Computed values

Compound, Space group, Functional, Theoretical VBM–CBM gap [eV]
ZrVO4F, C2/m, LDA+U, 2.8
Co2TaTi, P4/mmm, PBEsol, 0.0